First-principles data

Crystal & Space group & Method & Occupation n_3p per K atom & Occupied K 3p band centre relative to E$_{F}$ [eV] & Occupation n_3d per Sc atom & Occupation n_4d per Zr atom & Occupation n_3p per S atom & Occupied S 3p band centre relative to E$_{F}$ [eV] \\
\hline
monoclinic Zr$_{2}$ScK$_{3}$S$_{6}$ & C2/m, No. 12 & DFT (r2SCAN) & 6.0 & -15.52 & 1.7 & 2.8 & 4.9 & -4.35 \\